Computed values

Calculations on trigonal BaGa2MgZn2 in P-3m1 with optB88-vdW (remark: doubtful: it includes the strain energy of another functional's geometry) yield a formation energy of -0.34 eV/atom.

Calculations on tetragonal AlIr2Zn in P4/mmm with RPA@PBEsol (remark: doubtful: it includes the strain energy of another functional's geometry) yield a formation energy of -0.61 eV/atom.

With N12, we obtain for tetragonal AlRhTi2 in P4/mmm a formation energy of -0.56 eV/atom.

With rVV10, we obtain for rhombohedral Ge3Te4 in R-3m a formation energy of -0.05 eV/atom.